amorphous InGaZnO₄ with 6.9 OH groups/nm², C atom (bonded to 3 F and C; one of 2 alike) of intact adsorbed hexafluoroacetylacetone (enol), coverage 0.86 × 10¹⁴ cm⁻²; r²SCAN ΔSCF on r²SCAN+rVV10 geometries (remark: not checked against measurements; one small patch, and a learned potential made the glass; the surface is metastable, as it has a lower form; at best metastable, as a reacted form is lower; a bond of the surface opens); C 1s core-electron binding energy shift (ΔCEBE) relative to isolated Hhfac (C attached to 3 F and C, bonds to non-H atoms of 1.32, 1.34, 1.35 and 1.54 Å) -1.51 eV; initial-state part of the C 1s shift (relative to C bonded to 3 F and C in gaseous Hhfac, 1.32, 1.34, 1.35 and 1.54 Å from its heavy neighbours) -0.56 eV; final-state (screening) part of the C 1s shift (relative to C bonded to 3 F and C in gaseous Hhfac, 1.32, 1.34, 1.35 and 1.54 Å from its heavy neighbours) -0.95 eV
hydroxylated monoclinic HfO2(-111), with 2.3 terminal OH and 2.3 bridging OH per nm², C atom (in C8H13HfO; bonded to 3 H and C) of the adsorbed product of the step O-H* + Hf(MeCp)2Me(OMe) → O-Hf(MeCp)Me(OMe)* + MeCpH, coverage 0.76 per nm²; PBEsol ΔSCF on r²SCAN+rVV10 geometries (remark: not checked against measurements; the product may have lower forms); core-level C 1s binding-energy shift (relative to C bonded to 3 H and C in gaseous Hf(MeCp)2Me(OMe)) -0.34 eV
nitrogen-containing SiO₂ on the ±(0001) surfaces of 4H-SiC, C atom (bonded to 4 Si at 1.74 to 1.85 Å; 2.2 Å from the defect's centre; 1.8 Å into the 4H-SiC from the interface at the Si face (0001) of 4H-SiC) at a C dangling bond (backed by three Si, a C adatom over a second-layer C) (charge 0; spin moment 1 μB; 0.4 Å into the amorphous SiO2 from the interface at the Si face (0001) of 4H-SiC) in a stack; PBEsol ΔSCF on HSE06 geometries (remark: atoms' shifts narrowly missed their lab check; one small model of the interface; the mean of any spin-split line); ΔEB(C 1s) relative to the same atom in the defect-free system 0.30 eV
hydroxyl-covered (0001) face of alpha-Al₂O₃ bearing 15.3 bridged OH groups per square nanometre, C atom (in a molecule with no bond to the surface; bonded to H and 2 C) of intact adsorbed acetylacetone (enol), coverage 0.73 × 10¹⁴ cm⁻²; r²SCAN ΔSCF on r²SCAN+rVV10 geometries (remark: not checked against measurements); C 1s core-level shift with respect to the C bound to H and 2 C atoms in gaseous Hacac -0.80 eV; initial-state part of the C 1s shift (relative to C bonded to H and 2 C in gaseous Hacac) 0.06 eV; final-state (screening) part of the C 1s shift (relative to C bonded to H and 2 C in gaseous Hacac) -0.86 eV
clean Mo(110), C atom (bonded to 2 H, C and Zn) of intact adsorbed ZnEt2, coverage 0.89 × 10¹⁴ cm⁻²; r²SCAN ΔSCF on r²SCAN+rVV10 geometries (remark: not checked against measurements; at best metastable, as a reacted form is lower); core-level C 1s binding-energy shift (relative to C bonded to 2 H, C and Zn in gaseous ZnEt2, after adding the adsorbate-free surface's work function) -1.70 eV; initial-state part of the C 1s shift (relative to C bonded to 2 H, C and Zn in gaseous ZnEt2, after adding the adsorbate-free surface's work function) 0.82 eV; final-state (screening) part of the C 1s shift (relative to C bonded to 2 H, C and Zn in gaseous ZnEt2, after adding the adsorbate-free surface's work function) -2.52 eV
bare TiN(100), C atom (bonded to 3 H and N; one of 4 alike) of intact adsorbed SiMe2(NMe2)2, coverage 0.86 per nm²; RPBE ΔSCF on r²SCAN+rVV10 geometries (remark: not checked against measurements; the hole is probably overscreened in this small cell); C 1s core-level shift relative to C bonded to 3 H and N in gas-phase SiMe2(NMe2)2 after adding the work function of the adsorbate-free surface -1.36 eV
clean Co(0001), C atom (bonded to 3 H and Si; one of 2 alike) of intact adsorbed SiMe2(NMe2)2, coverage 1.19 × 10¹⁴ cm⁻²; PBEsol ΔSCF on r²SCAN+rVV10 geometries (remark: not checked against measurements; the hole is probably overscreened in this small cell); C 1s core-level shift relative to C bonded to 3 H and Si in gas-phase SiMe2(NMe2)2 after adding the work function of the adsorbate-free surface 0.07 eV
bare NiAl (110) substrate, C atom (in C2H5; bonded to 2 H and C, and to Al and 2 Ni of the surface) of reacted GaEt3 (split into C4H10Ga (on Al and Ni) and C2H5 (on Al and Ni)), coverage 1.08 × 10¹⁴ cm⁻²; RPBE ΔSCF on r²SCAN+rVV10 geometries (remark: not checked against measurements; other products may be lower); core-level C 1s binding-energy shift (relative to C bonded to 2 H, C and Ga in gaseous GaEt3, after adding the adsorbate-free surface's work function) -0.87 eV
clean Ir(111), C atom (in C14H17Ru; bonded to 3 C, and to Ir of the surface) of reacted Ru(EtCp)2 (split into C14H17Ru (on Ir) and H (on Ir)), coverage 0.98 × 10¹⁴ cm⁻²; PBEsol ΔSCF on r²SCAN+rVV10 geometries (remark: not checked against measurements; other products may be lower); core-level C 1s binding-energy shift (relative to C bonded to 3 C and Ru in gaseous Ru(EtCp)2, after adding the adsorbate-free surface's work function) 0.02 eV
bare NiSi(010), in the setting Pnma, whose b is the shortest axis, C atom (in CH3; bonded to 3 H, and to Si of the surface; 1.9 Å above the adsorbate-free surface's top heavy atom) of reacted GaMe3 (split into CH3Ga (on Ni and Si) and 2 × CH3 (on Si)), coverage 0.89 per nm²; RPBE ΔSCF on r²SCAN+rVV10 geometries (remark: not checked against measurements; the thin slab distorts; the surface is metastable, as it has a lower form; other products may be lower); EB(C 1s) + Φ(adsorbate-free surface) − EB(C 1s, C bonded to 3 H and Ga in gas-phase GaMe3) -1.47 eV
amorphous SiO₂ with 4.1 OH groups/nm², C atom (in a molecule with no bond to the surface; bonded to 3 C) of intact adsorbed benzaldehyde, coverage 0.69 × 10¹⁴ cm⁻²; r²SCAN ΔSCF on r²SCAN+rVV10 geometries (remark: not checked against measurements; one small patch, and a learned potential made the glass; the surface is metastable, as it has a lower form; at best metastable, as a reacted form is lower); core-level C 1s binding-energy shift (relative to C bonded to 3 C in gaseous benzaldehyde) -0.05 eV; initial-state part of the C 1s shift (relative to C bonded to 3 C in gaseous benzaldehyde) 0.64 eV; final-state (screening) part of the C 1s shift (relative to C bonded to 3 C in gaseous benzaldehyde) -0.69 eV
clean Si(100)-p(2×2) surface with asymmetric dimers, C atom (bonded to 3 H and C) of intact adsorbed acetic acid, coverage 0.85 × 10¹⁴ cm⁻²; PBEsol ΔSCF on r²SCAN+rVV10 geometries (remark: not checked against measurements); ΔBE(C 1s) vs. C bonded to 3 H and C in AcOH(g) -2.13 eV
clean Rh(111), C atom (bonded to H, N and C, and to Rh of the surface; one of 2 alike) of intact adsorbed pyridine, coverage 1.01 × 10¹⁴ cm⁻²; RPBE ΔSCF on r²SCAN+rVV10 geometries (remark: not checked against measurements); core-level C 1s binding-energy shift (relative to C bonded to H, N and C in gaseous pyridine, after adding the adsorbate-free surface's work function) -1.44 eV
h-BN (P63/mmc), C on B's site, at the measured lattice, charge +1, atom: C with 3 N at 1.37 Å, part of the defect; PBEsol ΔSCF on r²SCAN geometries (remark: such values missed their lab check); C 1s core-level binding energy shift relative to substitutional C on the N site in charge state -1 9.73 eV
clean Ru(0001), C atom (bonded to 3 H and Si; one of 3 alike) of intact adsorbed SiMe3(OH), coverage 0.99 × 10¹⁴ cm⁻²; PBEsol ΔSCF on r²SCAN+rVV10 geometries (remark: not checked against measurements); core-level C 1s binding-energy shift (relative to C bonded to 3 H and Si in gaseous SiMe3(OH), after adding the adsorbate-free surface's work function) -0.77 eV
bare TiSi₂ (001) substrate (C54 phase), C atom (in C3H9Si; bonded to 3 H and Si; one of 2 alike) of reacted SiHMe3 (split into C3H9Si (on Si and Ti) and H (on Si and Ti)), coverage 0.64 × 10¹⁴ cm⁻²; PBEsol ΔSCF on r²SCAN+rVV10 geometries (remark: not checked against measurements; the thin slab distorts; the surface is metastable, as it has a lower form; other products may be lower); core-level C 1s binding-energy shift (relative to C bonded to 3 H and Si in gaseous SiHMe3, after adding the adsorbate-free surface's work function) -1.70 eV
bare W(110), C atom (in CH3Ga; bonded to 3 H and Ga) of reacted GaMe3 (split into CH3Ga (on W) and 2 × CH3 (on W)), coverage 0.88 per nm²; RPBE ΔSCF on r²SCAN+rVV10 geometries (remark: not checked against measurements; other products may be lower); EB(C 1s) + Φ(adsorbate-free surface) − EB(C 1s, C bonded to 3 H and Ga in gas-phase GaMe3) -1.17 eV
clean Ta(110), C atom (in C8H10O2Ru; bonded to 3 C and Ru; one of 2 alike) of the adsorbed product of the step Ru(dmbd)(CO)3 → Ru(dmbd)(CO)2* + CO* (dmbd = 2,3-dimethylbutadiene), coverage 0.81 × 10¹⁴ cm⁻²; r²SCAN ΔSCF on r²SCAN+rVV10 geometries (remark: not checked against measurements; the product may have lower forms; a charge-transfer final state, so the main line may lie higher); core-level C 1s binding-energy shift (relative to C bonded to 3 C and Ru in gaseous Ru(dmbd)(CO)3, after adding the adsorbate-free surface's work function) -1.38 eV; final-state (screening) part of the C 1s shift (relative to C bonded to 3 C and Ru in gaseous Ru(dmbd)(CO)3, after adding the adsorbate-free surface's work function) -2.07 eV
bare AlN (101̄0) substrate, C atom (in C3H9Si; bonded to 3 H and Si, and to Al of the surface) of the adsorbed product of the step SiMe3(NMe2) → SiMe3* + NMe2*, coverage 1.08 × 10¹⁴ cm⁻²; r²SCAN ΔSCF on r²SCAN+rVV10 geometries (remark: not checked against measurements; the product may have lower forms); C 1s core-level shift (CLS) from the C site with 3 H and one Si as nearest neighbors in an isolated DMATMS molecule 0.00 eV; initial-state C 1s binding-energy shift vs. C bound to 3 H and Si in gas-phase (dimethylamino)trimethylsilane (DMATMS) 1.54 eV; C 1s XPS shift, final-state part (ref. C bonded to 3 H and 1 Si in SiMe3(NMe2) gas) -1.54 eV
diamond (C), (N(C) + O(C)) complex, charge +1, atom: C with 1 O at 1.51 Å and 3 C at 1.51 to 1.54 Å, 1.5 Å from the defect; PBEsol ΔSCF on r²SCAN geometries (remark: such values missed their lab check); ΔEB(C 1s) relative to the perfect crystal 2.63 eV
clean, distorted cubic TaN(100) surface, C atom (bonded to H and 2 C, and to Ta of the surface) of intact adsorbed acetylacetone (enol), coverage 0.65 × 10¹⁴ cm⁻²; RPBE ΔSCF on r²SCAN+rVV10 geometries (remark: not checked against measurements; the thin slab distorts; the surface is metastable, as it has a lower form; the slab is probably too thin, so it may be 0.4 eV off; at best metastable, as a reacted form is lower); core-level C 1s binding-energy shift (relative to C bonded to H and 2 C in gaseous Hacac, after adding the adsorbate-free surface's work function) -2.18 eV
amorphous Si₃N₄ with areal densities of 4.3 × 10¹⁴ NH₂/cm² and 4.3 × 10¹⁴ NH/cm², C atom (in C4H8O; bonded to 3 H and C) of reacted butanal (inserted into a surface Si-N bond), coverage 0.86 × 10¹⁴ cm⁻²; PBEsol ΔSCF on r²SCAN+rVV10 geometries (remark: not checked against measurements; one small patch, and a learned potential made the glass; the surface is metastable, as it has a lower form; other products may be lower); core-level C 1s binding-energy shift (relative to C bonded to 3 H and C in gaseous butanal) -1.25 eV
β-Ga₂O₃ (C2/m), (C(O) + Gaᵢ) complex, charge +3, on the Ga site with 4 O at 1.84 to 1.87 Å and the O site with 3 Ga at 1.84 to 1.94 Å, atom: C with 1 O at 1.56 Å and 3 Ga at 1.91 to 2.01 Å, part of the defect; HSE06 ΔSCF on r²SCAN geometries (remark: such values missed their lab check); C 1s core-level binding energy shift relative to interstitial C in charge state +4 -7.74 eV